DFT results

When Cd5HgSe2Te4 (P3m1, #156) (on the lattice of HgZn5Se2Te4) is calculated with LDA, the calculated band-gap energy is 0.00 eV. We ran GGA-PBE on lithium magnesium niobium oxide (Li2MgNb2O7) (I4/mmm, #139) and found that its CBM effective mass is 0.44 mₑ.